An O atom (bonded to 1 In and 2 Ga; 3.67 Å from the defect) at an O vacancy (charge 0; the missing O was bonded to 1 Ga and 2 Zn; nearest metals Ga at 1.5 Å, Zn at 1.7 Å, Zn at 1.9 Å, Ga at 2.7 Å and Ga at 2.7 Å) in amorphous InGaZnO$_4$ cooled from the melt at 270 K/ps was studied in DFT-r2SCAN (remark: such values missed their lab check; a learned potential made the glass; includes a lasting rearrangement of the glass), where its ¹⁷O NMR quadrupolar coupling parameter C_Q equals 5.67 MHz and its asymmetry parameter η of the electric field gradient tensor equals 0.61.